Computed values

Compound, Symmetry, System, Functional, Remark, Result, experimental value
tetragonal calcium silver phosphide CaAg4P2 (001) surface, #136, slab thickness = 10.2 Å, HSE06, -, density of states within about 0.2 eV of the Fermi level 0.143 states/eV per atom, -
Nb3Au2, I4/mmm, "Y substituting for Au, 1 in 10", r2SCAN+SOC, -, substitution energy 0.69 eV, -
monoclinic strontium molybdenum tungsten sulfide SrMoWS6, #5, -, HSE06, -, calculated band gap 1.20 eV, -
PrSF, P4/nmm, -, r2SCAN+SOC, -, calculated widest gap near the Fermi level 0.825 eV; calculated gap between filled and empty levels 0.825 eV, "optical gap = 2.6 eV (tetragonal, PbFCl type, diffuse reflectance)"
Hf3TiP4, -, "(11-20) film, about 7 Å thick, with As for the outermost P", r2SCAN, -, density of states within about 0.2 eV of the Fermi level 0.602 states/eV per atom, -
tetragonal nickel niobium germanide NiNbGe2 (101) surface, #129, slab thickness = 10.1 Å, PBEsol, -, density of states within about 0.2 eV of the Fermi level 0.778 states/eV per atom; largest spin moment on one atom 0.000 μB, -
WMoC2, Imm2, -, r2SCAN, -, density of states within about 0.4 eV of the Fermi level 0.182 states/eV per atom, -
trigonal Se, -, "substitutional Mn atom, 11.1% Mn doping", HSE06, -, calculated widest gap near the Fermi level 0.335 eV; calculated gap between filled and empty levels 0.335 eV; net spin moment of the cell 3 μB; largest spin moment on one atom 3.661 μB, "undoped Se (grey (trigonal), P3121): band gap = 1.8 eV"
imiterite Ag2HgS2 (010) surface, -, slab thickness = 11.8 Å, r2SCAN+D3(BJ)-ATM, -, surface energy 0.63 J/m2, -
Cu3AsSe4, I-42m, "Pd substituting for As, 1 in 4", r2SCAN, -, density of states within about 0.4 eV of the Fermi level 0.426 states/eV per atom, -
tetragonal magnesium rhodium platinum boride MgRh2PtB, #123, "C substituting for B, substitution level 1/8", HSE12s, -, density of states within about 0.4 eV of the Fermi level 0.437 states/eV per atom, -
kagome metal KV3Sb5, -, "Bi substituting for Sb (6-fold site), substitution level 1/15", HSE06, -, density of states within about 0.4 eV of the Fermi level 0.460 states/eV per atom, -
Pd2Te2SeS, P21, "neutral Pd vacancy (site 1 of 2), 24-atom cell, from the pure elements", rVV10, doubtful: it relaxed to a cell whose proportions differ from the given one's by over 8%, formation energy 1.01 eV, -
rhombohedral nickel zinc oxide Ni4ZnO8, #166, "Ir substituting for Ni (site 1 of 2), substitution level 1/8", PBEsol, "not the ground state; doubtful: the cells may differ in a second way, such as a distortion that only some of them made, so their differences needn't come from the stated change", substitution energy 0.75 eV, -
tetragonal Zr-Au-Zn compound Zr2AuZn (110) surface, #123, slab thickness = 8.7 Å, PBEsol, -, work function 3.92 eV, -
spinel ZnGa2O4, -, -, HSE06, -, calculated widest gap near the Fermi level 4.414 eV; calculated gap between filled and empty levels 4.414 eV, -
tetragonal W-Mo compound W6Mo (100) surface, #139, slab thickness = 4.7 Å, HSE06, "doubtful: the cells may differ in a second way, such as a distortion that only some of them made, so their differences needn't come from the stated change", density of states within about 0.2 eV of the Fermi level 0.895 states/eV per atom, -
ZrW2O8, P-3m1, -, LDA, -, hole mass (harmonic mean over directions) 2.901 m_e, -
tetragonal CaAg2GeSi, #107, "neutral Si on the Ge site, supercell size: 25 atoms", r2SCAN, -, density of states within about 0.4 eV of the Fermi level 0.297 states/eV per atom, -
orthorhombic ordered Ta5Ge2.5Si0.5, #22, "neutral Ge vacancy (10-fold site), supercell size: 32 atoms", PBEsol, -, density of states within about 0.4 eV of the Fermi level 0.372 states/eV per atom, -
InGa6As7, Cm, "neutral Ga vacancy (site 5 of 6), 42-atom cell", r2SCAN+D4, "doubtful: the moment doesn't fit the electron count, so bands are partly filled on this k-mesh", calculated gap between filled and empty levels 0.000 eV, -
tetragonal ordered IrGa0.2Al0.8, #123, "neutral Ga on the Ir site (site 1 of 3), 40-atom host supercell, chemical potentials taken from the elemental phases", PET-OMat-S (machine-learned potential), -, formation energy 2.78 eV, -
tetragonal ordered Hf0.5Zr1.5Pd, #99, "Zn substituting for Pd (next to 8 Zr), substitution level 1/8", r2SCAN, -, lattice constant a 3.291 Å; lattice constant c 11.03 Å; mean distance from the doped site to its 8 nearest neighbours 2.923 Å; change in volume per atom 0.376 %, -
Sn2Ge2SeTe3, R3m, "neutral Se vacancy, 32-atom cell", HSE06, -, calculated widest gap near the Fermi level 0.368 eV, -